DFT results

orthorhombic ordered Zr0.5Ti2.5GaO (Amm2, #38) was studied in r²SCAN, where its E_form equals -1.5 eV atom⁻¹. cubic Ti-Bi compound TiBi (Pm-3m, #221) was studied in OFR2, where its E_form equals 0.0 eV atom⁻¹.